Calculated properties

Formula  Case  Theory  Remark  Activation barrier from the adsorbed state [eV]
clean TiN(100) surface  reaction Mo(CO)6 → Mo(CO)5* + CO* at a full inhibitor layer of pyridine (bound by pyridine → C5H4N* + ½ H2; 4.5 per nm²), less one molecule per cell,, 1.78 nm² cell  rev-vdW-DF2//r2SCAN+rVV10  not checked against measurements; its electronic state is in doubt  1.34